Simulation summary

| crystal | symmetry | method | result |
|---|---|---|---|
| LiAgF6 | R-3, rhombohedral | r2SCAN | electron mass (in the ab plane) 12 m_e; electron mass (along c) 6.0 m_e |
| VRhIr | Cmcm, orthorhombic | r2SCAN | resistivity times mean free path along worst axis 12.5 ×10⁻¹⁶ Ω m² |
| LaMgAgAl | F-43m, cubic | r2SCAN | reflectance (450 nm) 60 %; reflectance (550 nm) 60 %; reflectance (633 nm) 57 %; reflectance (650 nm) 57 % |
| Ca6Au5Sb | Immm | r2SCAN | permittivity at 633 nm (ε1) -4.6; permittivity at 633 nm (ε2) 13 |